Computed values

At the a mean-field microkinetic model on rev-vdW-DF2 (worse than guessing on published processes) level, thermal ALD of Ru on Ru(0001) from RuF5, then (CH3)2NNH2 (doses: 10 Pa for 2 s then 100 Pa for 10 s, with 5 s purges) (remark: this model missed its lab check; no growth of Ru; that may be false, as this functional puts deposition too far uphill) shows a net Ru GPC at 100 °C of 0.00 atoms/nm², a net Ru GPC at 300 °C of 0.00 atoms/nm² and a net Ru GPC at 400 °C of 0.00 atoms/nm².